{"formula": "ilmenite-type MnSnO3", "sg": "R-3", "case": "600 K", "xc": "r²SCAN+U", "cubic forces at classical thermal displacements percent of harmonic": 21, "four phonon percent of heat carrying phonons scattering": 14, "tunnelling percent of conductivity": 12}
{"formula": "Zn2HfO4", "sg": "C2/m", "case": "600 K", "xc": "DFT (r2SCAN)", "cubic forces at classical thermal displacements percent of harmonic": 25, "four phonon percent of heat carrying phonons scattering": 15, "tunnelling percent of conductivity": 7}
{"formula": "Heusler alloy Ru2TiGe", "case": "300 K", "xc": "DFT (r2SCAN)", "cubic forces at classical thermal displacements percent of harmonic": 11, "four phonon percent of heat carrying phonons scattering": 8, "tunnelling percent of conductivity": 0.00}
{"formula": "AgGe2As3", "sg": "Cc", "case": "at 300 K", "xc": "DFT (r2SCAN)", "cubic forces at classical thermal displacements percent of harmonic": 18, "four phonon percent of heat carrying phonons scattering": 12}
{"formula": "Ca4O3F2", "sg": "C2/m", "case": "600 K", "xc": "DFT (r2SCAN)", "cubic forces at classical thermal displacements percent of harmonic": 24, "four phonon percent of heat carrying phonons scattering": 11, "tunnelling percent of conductivity": 14}
{"formula": "CsCl-type RhIn", "sg": "Pm-3m", "case": "600 K", "xc": "DFT (r2SCAN)", "cubic forces at classical thermal displacements percent of harmonic": 26, "four phonon percent of heat carrying phonons scattering": 23, "tunnelling percent of conductivity": 3}
{"formula": "MoPt", "sg": "Pmma", "case": "600 K", "xc": "DFT (r2SCAN)", "cubic forces at classical thermal displacements percent of harmonic": 20, "four phonon percent of heat carrying phonons scattering": 17, "tunnelling percent of conductivity": 1}
{"formula": "elpasolite K2NaAlF6", "case": "300 K", "xc": "DFT (r2SCAN)", "cubic forces at classical thermal displacements percent of harmonic": 19, "four phonon percent of heat carrying phonons scattering": 31, "tunnelling percent of conductivity": 15}
{"formula": "Mn(SeO3)2", "sg": "P21/c", "case": "at 300 K", "xc": "r²SCAN+U", "cubic forces at classical thermal displacements percent of harmonic": 14, "four phonon percent of heat carrying phonons scattering": 6, "tunnelling percent of conductivity": 2}
{"formula": "BaSrSi", "sg": "Pnma", "case": "600 K", "xc": "DFT (r2SCAN)", "cubic forces at classical thermal displacements percent of harmonic": 28, "four phonon percent of heat carrying phonons scattering": 13, "tunnelling percent of conductivity": 24}
{"formula": "Ba2HfSnO6", "sg": "Fm-3m", "case": "at 600 K", "xc": "DFT (r2SCAN)", "cubic forces at classical thermal displacements percent of harmonic": 20, "four phonon percent of heat carrying phonons scattering": 18, "tunnelling percent of conductivity": 11}
{"formula": "Ba2InGaO5", "sg": "Imma", "case": "at 300 K", "xc": "DFT (r2SCAN)", "cubic forces at classical thermal displacements percent of harmonic": 18, "four phonon percent of heat carrying phonons scattering": 18, "tunnelling percent of conductivity": 25}
{"formula": "Sr7Ru4O19", "sg": "C2/m", "case": "300 K", "xc": "DFT (r2SCAN)", "cubic forces at classical thermal displacements percent of harmonic": 18, "four phonon percent of heat carrying phonons scattering": 15, "tunnelling percent of conductivity": 34}
{"formula": "Ba2InOsO6", "sg": "Fm-3m", "case": "at 300 K", "xc": "DFT (r2SCAN)", "cubic forces at classical thermal displacements percent of harmonic": 18, "four phonon percent of heat carrying phonons scattering": 18, "tunnelling percent of conductivity": 6}
{"formula": "Tl2Mn3Cl8", "sg": "C2/m", "case": "300 K", "xc": "r²SCAN+U+rVV10", "cubic forces at classical thermal displacements percent of harmonic": 26, "four phonon percent of heat carrying phonons scattering": 11, "tunnelling percent of conductivity": 30}
{"formula": "Gd4Zr3O12", "sg": "P-1", "case": "at 600 K", "xc": "DFT (r2SCAN)", "cubic forces at classical thermal displacements percent of harmonic": 19, "four phonon percent of heat carrying phonons scattering": 18, "tunnelling percent of conductivity": 46}